Calculated properties

| Compound | Space group | Theory | Result |
|---|---|---|---|
| SrAuP | No. 194 | WC | shear modulus (Hill average) 41.94 GPa; Young's modulus (Hill average) 105.4 GPa; elastic constant C11 167.5 GPa; elastic constant C12 65.00 GPa; elastic constant C13 33.16 GPa; elastic constant C33 91.73 GPa |
| GeSn4S2Te3 | No. 139 | r²SCAN | formation energy -0.2 eV/atom |